Calculated properties

1. Al2CoCuNi (P3m1), neutral copper vacancy, 30-atom host supercell, chemical potentials taken from the elemental phases: r2SCAN-L E_form 1.70 eV
2. half-Heusler HfPbPt (110), 4.5-Å-thick slab: TASK VBM depth below vacuum 3.55 eV
3. Cr2Nb2Ti2V (C2/m): DFT-r2SCAN theoretical density 6.897 g cm⁻³, mean NN distance 2.609 Å, lattice constant a 9.656 Å, b 3.080 Å, lattice constant c 7.156 Å, lattice parameter β (conventional cell) 99.00 degrees
4. As2Ga2In3Sb3 (F222), zinc substitutional on indium (next to 4 As), 1 out of 9: DFT-r2SCAN lattice constant a 6.152 Å, b 6.142 Å, lattice constant c 31.11 Å, mean dopant-site bond length (CN = 4) 2.496 Å, volume change per atom -1.842 %
5. L12 Ni3V: DFT-PBEsol magnetization M 0.26 Bohr magnetons per atom
6. ordered Mg0.5Hg0.5Te (Pmn21): DFT-PBEsol polycrystalline transverse sound velocity 1.468 km s⁻¹, Debye temperature derived from elastic moduli 151.8 K
7. AgBHg2Se4 (100) (I-4), 8.6-Å-thick slab: HSE12 (remark: doubtful: it includes the strain energy of another functional's geometry) γ_surf 0.28 J/m²
8. Al3CuNi4 (P4/mmm): MS0 mean density of states in a window of roughly ±0.4 eV centred on E_F 0.479 states/eV per atom
9. Nb5Te4 (I4/m), nitrogen substitutional on tellurium, 1 out of 12: r2SCAN+SOC substitutional energy 0.24 eV
10. SnTe (Pnma), atomically thin sheet, 3 monolayers: rVV10 VBM depth below vacuum 4.37 eV
11. Zn4P2Sb3As3 (P1): DFT-r2SCAN theoretical density 5.193 g cm⁻³, mean NN distance 2.413 Å, lattice constant a 6.775 Å, b 7.027 Å, lattice constant c 7.064 Å, avg. distance from Sb to its 4 NNs 2.615 Å
12. Ga6InSb7 (Cm): DFT-PBEsol (remark: doubtful: it relaxed to a cell whose proportions differ from the given one's by over 8%) calculated E_LUMO − E_HOMO 0.000 eV
13. YZn9Zr2 (C2/m), niobium substitutional on zirconium, 1 out of 6: DFT-r2SCAN substitutional energy 0.53 eV
14. GdCo9Si2 (I41/amd), Fe substituting for Co (12-fold site), 1 in 18: DFT-r2SCAN (remark: doubtful: it includes the strain energy of another functional's geometry) substitutional energy -0.26 eV
15. NdRu2Ge2 (I4/mmm), (100) surface, 8.4 Å film: r2SCAN+rVV10 mean density of states in a window of roughly ±0.2 eV centred on E_F 0.840 states/eV per atom
16. MoS4Te2W2, neutral antisite molybdenum on the tellurium sublattice (next to 1 Mo and 2 W) in a sheet, supercell of 27 atoms: DFT (LDA) total spin magnetic moment of the cell 2 μ_B, max. atomic spin moment m_s 1.450 μ_B
17. Cd6Se5Te (10-10) (P31m), 19.6-Å-thick slab: DFT-PBEsol VBM depth below vacuum 5.57 eV
18. Hf4AlP (I422), (100) surface, 16.3 Å film: DFT-r2SCAN electron work function 3.15 eV
19. FeIr2Rh (Pmm2), (110) surface, 4.3 Å film: DFT-r2SCAN (remark: not the ground state) electron work function 5.21 eV
20. Sr2CuSi2O7 (P-421m), Bi substituting for Cu, 1 in 4: DFT-PBEsol total spin magnetic moment of the cell 2 μ_B, max. atomic spin moment m_s 0.574 μ_B
21. La2LuO9Y3 (P3m1), neutral lithium in an interstitial position, supercell of 45 atoms: DFT-r2SCAN total spin magnetic moment of the cell 0.999 μ_B, max. atomic spin moment m_s 0.046 μ_B
22. ordered Sn0.8Ge0.2Te (100) (I4), 9.8-Å-thick slab: DFT-HSE06 γ_surf 0.19 J/m²
23. ClCs2I5Nb (I4mm): PBEsol+DMFT long-time d-shell moment in the paramagnet (maximum over sites) 0.988 μ_B, maximum equal-time d-shell moment 1.720 μ_B
24. Zr2TiNi (P4mm), (110) surface, 8.7 Å film: HSEsol (remark: doubtful: it includes the strain energy of another functional's geometry) γ_surf 1.71 J/m²